ScSbO4 (Cmmm)
functional: LMBJ
hole eff. mass (directional harmonic avg.): 2.232 m₀

AuAlO2 (Pna21)
functional: r²SCAN
hole eff. mass (directional harmonic avg.): 1.247 m₀

BeAg2SiS4 (I-4)
functional: GGA-PBEsol
hole eff. mass (directional harmonic avg.): 0.887 m₀
polycrystalline shear modulus in the Voigt-Reuss-Hill approximation: 24.81 GPa
aggregate Young's modulus Y (VRH): 67.43 GPa
C11: 108.8 GPa
C12: 70.96 GPa
C13: 66.64 GPa

KTlIn2Cl4 (P2/m)
functional: r²SCAN
remark: doubtful
hole eff. mass (directional harmonic avg.): 0.420 m₀

MgCdSnSe2S (Cm)
functional: r2SCAN+D3(BJ)-ATM
hole eff. mass (directional harmonic avg.): 0.475 m₀
mixing enthalpy with respect to P3m1 MgCdSnS3 and P3m1 MgCdSnSe3: 5.425 meV per atom

TaAsO5 (P4/nmm)
functional: vdW-DF2
remark: doubtful
hole eff. mass (directional harmonic avg.): 2.622 m₀

MgSiO3 (magnesium metasilicate) (C2/m)
functional: AM05
hole eff. mass (directional harmonic avg.): 2.598 m₀

Li2GeSSe2 (Imm2)
functional: optB88-vdW
hole eff. mass (directional harmonic avg.): 0.804 m₀

ScTaN2O (Ima2)
functional: r²SCAN
hole eff. mass (directional harmonic avg.): 0.418 m₀

Sr2PI (P-3m1)
functional: TASK
hole eff. mass (directional harmonic avg.): 1.282 m₀

LiFeI4 (I-4)
functional: GGA-PBEsol
hole eff. mass (directional harmonic avg.): 1.573 m₀
polycrystalline shear modulus in the Voigt-Reuss-Hill approximation: 3.76 GPa
aggregate Young's modulus Y (VRH): 9.64 GPa
max. Γ phonon freq. (computed cell): 288.6 1/cm
largest local spin magnetic moment μ_spin: 3.535 μB
Hill-averaged Poisson ratio: 0.282

MgAl2Se4 (P-42m)
functional: GGA-PBEsol
remark: doubtful
hole eff. mass (directional harmonic avg.): 0.844 m₀

In5ScN6 (P31m)
functional: DFT-LDA
hole eff. mass (directional harmonic avg.): 0.361 m₀

Mg2AsPSe6 (R3)
functional: r2SCAN+D3(BJ)
hole eff. mass (directional harmonic avg.): 0.916 m₀
max. Γ phonon freq. (computed cell): 446.5 1/cm
mixing enthalpy with respect to R-3 MgPSe3 and R-3 MgAsSe3: 3.478 meV per atom

AgInI4 (I-4)
functional: r²SCAN
hole eff. mass (directional harmonic avg.): 0.950 m₀

CdPbO3 (R-3)
functional: AK13
hole eff. mass (directional harmonic avg.): 2.018 m₀